formula, case, functional, remark, electron potential energy in vacuum outside the positive polar surface minus that outside the negative one [eV]
"freestanding (111)-oriented HfO2 thin film 8 cation layers thick, cut from the ferroelectric orthorhombic Pca2_1 phase", "Ps along c, 1 × (OH⁻ on the + face, H⁺ on the − face) adsorbed per cell of area 45 Å²", PBEsol on r2SCAN+rVV10 geometries, not checked against measurements; sensitive to the arrangement of H, 0.65